[ωB97M-V//r2SCAN+rVV10] amorphous HfO2 with 6.7×10¹⁴ OH/cm², inhibitor layer of hexafluoroacetylacetone (enol) (bound by Hhfac + OH* → C5HO2F6* + H2O), 1.19 nm² surface unit cell (remark: r2SCAN+rVV10 missed its lab check on layers' densities and losses; one patch of a glass that a learned potential made): ΔE_rxn per added molecule, 0 → 0.8 nm⁻² = -0.96 eV, ΔE_rxn per added molecule, 0.8 → 1.7 nm⁻² = -1.05 eV, ΔE_rxn per added molecule, 1.7 → 2.5 nm⁻² = -0.85 eV, ΔE_rxn per added molecule, 2.5 → 3.3 nm⁻² = 0.24 eV
[optB88-vdW on rev-vdW-DF2 geometries] clean Cu2O(111), ordered monolayer of the sulfonic acid C12H26O3S (R-SO3H → RSO3* + H*, R = dodecyl, H* on a surface anion) (remark: not checked against measurements; a non-stoichiometric surface may be more stable; a small difference, which magnifies errors; at one density or more, not every molecule is bonded to the surface; at one density or more, protons moved, so the layer isn't quite the equation's product; at one density or more, includes a rearrangement of the surface): energy change per molecule added on taking the packing density from 3.23 to 4.84 per nm² (negative if energy is released) = -2.2 eV
[optB88-vdW on rev-vdW-DF2 geometries] α-cristobalite SiO2(101) slab with a single-silanol surface coverage of 4.9 per nm², ordered monolayer of the silanetriol C11H26O4Si (O-H* + R-Si(OH)3 → O-Si(OH)2R* + H2O, R = 11-hydroxyundecyl) (remark: not checked against measurements; the silanes aren't cross-linked; a small difference, which magnifies errors): energy change per molecule added on taking the packing density from 2.45 to 4.90 per nm² (negative if energy is released) = -2.2 eV
[r2SCAN+rVV10 on rev-vdW-DF2 geometries] unmodified copper (111), ordered monolayer of the carboxylic acid C13H23F3O2 (R-COOH → RCOO* + ½ H2, R = 12,12,12-trifluorododecyl) (remark: not checked against measurements; a small difference, which magnifies errors): energy change per molecule added on taking the packing density from 3.04 to 3.64 per nm² (negative if energy is released) = -1.9 eV, energy change per molecule added on taking the packing density from 3.64 to 4.55 per nm² (negative if energy is released) = -2.1 eV
[BEEF-vdW on rev-vdW-DF2 geometries] adsorbate-free α-Al2O3(0001), ordered monolayer of the thiol C6H6S (R-SH → RS* + H*, R = phenyl, H* on a surface anion) (remark: not checked against measurements; a small difference, which magnifies errors): energy change per molecule added on taking the packing density from 2.56 to 3.41 per nm² (negative if energy is released) = -0.9 eV, energy change per molecule added on taking the packing density from 3.41 to 5.11 per nm² (negative if energy is released) = -0.2 eV
[rev-vdW-DF2] bare anatase TiO2(101), ordered monolayer of the carboxylic acid C7H6O2 (R-COOH → RCOO* + H*, R = phenyl, H* on a surface anion) (remark: not checked against measurements; a small difference, which magnifies errors; at one density or more, protons moved, so the layer isn't quite the equation's product): energy change per molecule added on taking the packing density from 3.45 to 5.17 per nm² (negative if energy is released) = -0.9 eV
[r2SCAN+rVV10] bare Mo(110) slab, inhibitor layer of 1,2,4-triazole (bound by triazole → C2H3N3*), 1.54 nm² surface unit cell (remark: this method missed its lab check on layers' densities and losses): ΔE_rxn per added molecule, 0 → 0.7 nm⁻² = -4.88 eV, ΔE_rxn per added molecule, 0.7 → 1.3 nm⁻² = -4.96 eV, ΔE_rxn per added molecule, 1.3 → 2 nm⁻² = -5.46 eV, ΔE_rxn per added molecule, 2 → 2.6 nm⁻² = -4.76 eV, ΔE_rxn per added molecule, 2.6 → 3.3 nm⁻² = -2.30 eV
[HSE06-D3(BJ)//r2SCAN+rVV10] amorphous Si3N4, surface groups: 4.3 NH2/nm² + 4.3 NH/nm², inhibitor layer of iodoethane (bound by EtI + H* → C2H5* + HI), 1.16 nm² surface unit cell (remark: r2SCAN+rVV10 missed its lab check on layers' densities and losses; one patch of a glass that a learned potential made; the full layer is unfavourable at 200 °C and 100 Pa; the slab has a lower form; this layer may not form): ΔE_rxn per added molecule, 4.3 → 5.2 nm⁻² = 0.43 eV, ΔE_rxn per added molecule, 5.2 → 6 nm⁻² = 0.74 eV
[BEEF-vdW on rev-vdW-DF2 geometries] unmodified tungsten (110), ordered monolayer of the alkyne C8H6 (R-C≡CH → RCC* + ½ H2, R = phenyl) (remark: not checked against measurements; a small difference, which magnifies errors): energy change per molecule added on taking the packing density from 3.54 to 4.04 per nm² (negative if energy is released) = -3.1 eV, energy change per molecule added on taking the packing density from 4.04 to 4.72 per nm² (negative if energy is released) = -2.7 eV
[rev-vdW-DF2] unmodified ruthenium (0001), ordered monolayer of the thiol C7H8S (R-SH → RS* + ½ H2, R = benzyl) (remark: not checked against measurements; a small difference, which magnifies errors): energy change per molecule added on taking the packing density from 3.17 to 3.97 per nm² (negative if energy is released) = -2.3 eV, energy change per molecule added on taking the packing density from 3.97 to 4.54 per nm² (negative if energy is released) = -1.7 eV